Calculated properties

RbYS2 (R-3m) was studied in r2SCAN and r2SCAN+rVV10, where its electronic part of the relative permittivity (εel) equals 4.45, its ε_ion equals 6.15, its refractive index (RI) equals 2.11, its birefringence equals 0.206, its reflectance R (hν < Eg) equals 0.127 and its αe equals 13.8 Å³ per formula unit. Bi₂ZnO₄ (C2/m, No. 12) was studied in r2SCAN, where its electronic part of the relative permittivity (εel) equals 5.33, its refractive index (RI) equals 2.31, its birefringence equals 0.286, its reflectance R (hν < Eg) equals 0.156, its αe equals 14.9 Å³ per formula unit and its highest polar LO phonon frequency equals 588 cm⁻¹. Ruddlesden–Popper Sr₄Cr₃O₁₀ was studied in HSE06, where its electronic part of the relative permittivity (εel) equals 5.65, its refractive index (RI) equals 2.38, its birefringence equals 0.137, its reflectance R (hν < Eg) equals 0.166 and its αe equals 29.4 Å³ per formula unit. GeAs₄Se₇ (P3̄m1, No. 164) was studied in r2SCAN and r2SCAN+rVV10 (remark: has imaginary modes), where its electronic part of the relative permittivity (εel) equals 30.5, its refractive index (RI) equals 5.53, its birefringence equals 1.886, its reflectance R (hν < Eg) equals 0.481, its αe equals 59.5 Å³ per formula unit and its highest polar LO phonon frequency equals 238 cm⁻¹. Ba₃ErRu₂O₉ (P6₃/mmc, No. 194) was studied in r2SCAN and HSE06, where its electronic part of the relative permittivity (εel) equals 5.62, its ε_ion equals 18.0, its refractive index (RI) equals 2.37, its birefringence equals 0.521, its reflectance R (hν < Eg) equals 0.165 and its αe equals 31.3 Å³ per formula unit. iron(II) iodide (C2/m, No. 12) was studied in r2SCAN+U+rVV10 and HSE06, where its electronic part of the relative permittivity (εel) equals 4.88, its ε_ion equals 3.28, its refractive index (RI) equals 2.21, its birefringence equals 0.288, its reflectance R (hν < Eg) equals 0.142 and its αe equals 13.1 Å³ per formula unit. Sr₃FeO₄F (I4/mcm, No. 140) was studied in r2SCAN+U and HSE06, where its electronic part of the relative permittivity (εel) equals 3.45, its ε_ion equals 20.5, its refractive index (RI) equals 1.86, its birefringence equals 0.056, its reflectance R (hν < Eg) equals 0.090 and its αe equals 14.1 Å³ per formula unit. Experiment gives Al2O3 (corundum, R-3c) a refractive index of 1.77 (298 K). Experiment gives Al2O3 (phase not stated) an electronic permittivity of 3.05 and a size of the birefringence of 0.008. Al2O3 (C2/m) was studied in HSE06, where its electronic part of the relative permittivity (εel) equals 2.61, its refractive index (RI) equals 1.62, its birefringence equals 0.039, its reflectance R (hν < Eg) equals 0.056 and its αe equals 4.59 Å³ per formula unit. AgHgPS₄ (Pc, No. 7) was studied in HSE06, where its electronic part of the relative permittivity (εel) equals 6.04, its refractive index (RI) equals 2.46, its birefringence equals 0.073, its reflectance R (hν < Eg) equals 0.178 and its αe equals 23.4 Å³ per formula unit. Within r2SCAN, silver metaphosphate (P2₁/c, No. 14) is found to have an electronic part of the relative permittivity (εel) of 3.12, an ε_ion of 6.05, a refractive index (RI) of 1.77, a birefringence of 0.052, a reflectance R (hν < Eg) of 0.077 and an αe of 6.54 Å³ per formula unit. Zn₂TeSe (R3m, No. 160) was studied in r2SCAN and r2SCAN+rVV10, where its electronic part of the relative permittivity (εel) equals 7.22, its ε_ion equals 2.90, its refractive index (RI) equals 2.69, its birefringence equals 0.001, its reflectance R (hν < Eg) equals 0.209 and its αe equals 16.3 Å³ per formula unit. Within HSE06, palladium pyrophosphate (C2/c, No. 15) is found to have an electronic part of the relative permittivity (εel) of 3.52, a refractive index (RI) of 1.88, a birefringence of 0.115, a reflectance R (hν < Eg) of 0.093 and an αe of 15.2 Å³ per formula unit. Within HSE06, SrBiO(AsO₄) (P1̄, No. 2) is found to have an electronic part of the relative permittivity (εel) of 3.48, a refractive index (RI) of 1.87, a birefringence of 0.127, a reflectance R (hν < Eg) of 0.091 and an αe of 13.6 Å³ per formula unit. When YFeO3 (Pnma) is measured, the size of the birefringence is 0.034 (single crystal, n_a - n_b, light along c, wavelengths 1100-1800 nm; later compensator data somewhat smaller, polarization rotation spectrum). Within r2SCAN+U and HSE06, YFeO3 (P63/mmc) is found to have an electronic part of the relative permittivity (εel) of 4.43, an ε_ion of 16.0, a refractive index (RI) of 2.10, a birefringence of 0.006, a reflectance R (hν < Eg) of 0.127 and an αe of 8.03 Å³ per formula unit. Within HSE06, glaserite-type Na₃Fe(PO₄)₂ is found to have an electronic part of the relative permittivity (εel) of 2.90, a refractive index (RI) of 1.70, a birefringence of 0.095, a reflectance R (hν < Eg) of 0.067 and an αe of 14.6 Å³ per formula unit. KZn₂(BO₃)Br₂ (R32, No. 155) was studied in HSE06, where its electronic part of the relative permittivity (εel) equals 2.49, its refractive index (RI) equals 1.58, its birefringence equals 0.036, its reflectance R (hν < Eg) equals 0.050 and its αe equals 16.0 Å³ per formula unit. Experimentally, BeO (P63mc) has an electronic permittivity of 3 (optical dielectric constant) and a size of the birefringence of 0.014 (single crystal). Experimentally, BeO (bromellite (wurtzite type), P63mc) has a refractive index of 1.719 (at 589 nm). Within HSE06, beta-beryllium oxide is found to have an electronic part of the relative permittivity (εel) of 2.86, a refractive index (RI) of 1.69, a birefringence of 0.013, a reflectance R (hν < Eg) of 0.066 and an αe of 1.30 Å³ per formula unit. calcium tellurate (Pbcn, No. 60) was studied in HSE06, where its electronic part of the relative permittivity (εel) equals 3.13, its refractive index (RI) equals 1.77, its birefringence equals 0.137, its reflectance R (hν < Eg) equals 0.077 and its αe equals 8.24 Å³ per formula unit. CaZn₃F₈ (Cm, No. 8) was studied in HSE06, where its electronic part of the relative permittivity (εel) equals 2.14, its refractive index (RI) equals 1.46, its birefringence equals 0.005, its reflectance R (hν < Eg) equals 0.036 and its αe equals 10.4 Å³ per formula unit. Mg₂VO₄ (I4₁/amd, No. 141) was studied in PBEsol+U, where its electronic part of the relative permittivity (εel) equals 4.24, its ε_ion equals 9.25, its refractive index (RI) equals 2.06, its birefringence equals 0.021, its reflectance R (hν < Eg) equals 0.120 and its αe equals 8.97 Å³ per formula unit. Within HSE06, Ba2NbVO6 (I4/mmm) is found to have an electronic part of the relative permittivity (εel) of 5.08, a refractive index (RI) of 2.25, a birefringence of 0.039, a reflectance R (hν < Eg) of 0.148 and an αe of 18.3 Å³ per formula unit. Sr₃ScIrO₆ (R3̄c, No. 167) was studied in r2SCAN, where its electronic part of the relative permittivity (εel) equals 4.55, its ε_ion equals 8.83, its refractive index (RI) equals 2.13, its birefringence equals 0.266, its reflectance R (hν < Eg) equals 0.131 and its αe equals 19.5 Å³ per formula unit. Measurements on ZnS (phase not stated) find an electronic permittivity of 5.07 (square of refractive index, labelled sodium D line). Measurements on ZnS (sphalerite, F-43m) find a refractive index of 2.37 (at 589 nm, mineral). Measurements on ZnS (wurtzite, P63mc) find a size of the birefringence of 0.004 (single crystal, at 1400 nm). 6H-zinc sulfide (P6₃mc, No. 186) was studied in r2SCAN, where its electronic part of the relative permittivity (εel) equals 5.42, its ε_ion equals 3.07, its refractive index (RI) equals 2.33, its birefringence equals 0.008, its reflectance R (hν < Eg) equals 0.159 and its αe equals 5.57 Å³ per formula unit. In₂HfTeO₈ (Cmmm, No. 65) was studied in r2SCAN, where its electronic part of the relative permittivity (εel) equals 4.19, its ε_ion equals 15.3, its refractive index (RI) equals 2.05, its birefringence equals 0.164, its reflectance R (hν < Eg) equals 0.118 and its αe equals 18.5 Å³ per formula unit. Within r2SCAN, InGa7O12 (P-1) is found to have an electronic part of the relative permittivity (εel) of 3.81, an ε_ion of 7.03, a refractive index (RI) of 1.95, a birefringence of 0.040, a reflectance R (hν < Eg) of 0.104 and an αe of 25.2 Å³ per formula unit. Cs₂Al₂O(PO₄)₂ (P1̄, No. 2) was studied in HSE06, where its electronic part of the relative permittivity (εel) equals 2.36, its refractive index (RI) equals 1.53, its birefringence equals 0.014, its reflectance R (hν < Eg) equals 0.045 and its αe equals 18.6 Å³ per formula unit. BaCu₂Se₂ (I4/mmm, No. 139) was studied in HSE06, where its electronic part of the relative permittivity (εel) equals 7.82, its refractive index (RI) equals 2.80, its birefringence equals 0.002, its reflectance R (hν < Eg) equals 0.224 and its αe equals 17.8 Å³ per formula unit. Within r2SCAN, LiSi₂B (P4₂/nmc, No. 137) is found to have an electronic part of the relative permittivity (εel) of 14.6, an ε_ion of 3.84, a refractive index (RI) of 3.82, a birefringence of 0.257, a reflectance R (hν < Eg) of 0.343 and an αe of 10.0 Å³ per formula unit. In experiments on Be4Si2O7(OH)2 (Cmc21), the refractive index is 1.602 (bertrandite, at 589 nm) and the size of the birefringence is 0.027 (bertrandite, single crystal). Within r2SCAN, bertrandite Be₄Si₂O₇(OH)₂ is found to have an electronic part of the relative permittivity (εel) of 2.57, an ε_ion of 2.64, a refractive index (RI) of 1.60, a birefringence of 0.026, a reflectance R (hν < Eg) of 0.054 and an αe of 12.4 Å³ per formula unit. Experiment gives NaHF2 (R-3m) a refractive index of 1.331 (at 589 nm, greatest principal value). NaHF2 (Pnnm) was studied in r2SCAN, where its electronic part of the relative permittivity (εel) equals 1.74, its ε_ion equals 3.31, its refractive index (RI) equals 1.32, its birefringence equals 0.051, its reflectance R (hν < Eg) equals 0.019 and its αe equals 2.06 Å³ per formula unit. Within r2SCAN and r2SCAN+rVV10, CuIn₅Se₄S₄ (P4̄2m, No. 111) is found to have an electronic part of the relative permittivity (εel) of 7.44, an ε_ion of 4.15, a refractive index (RI) of 2.73, a birefringence of 0.070, a reflectance R (hν < Eg) of 0.215 and an αe of 58.8 Å³ per formula unit. CaTiF6 (Fm-3m) was studied in HSE06, where its electronic part of the relative permittivity (εel) equals 1.97, its refractive index (RI) equals 1.40, its birefringence equals 0.000, its reflectance R (hν < Eg) equals 0.028 and its αe equals 8.14 Å³ per formula unit.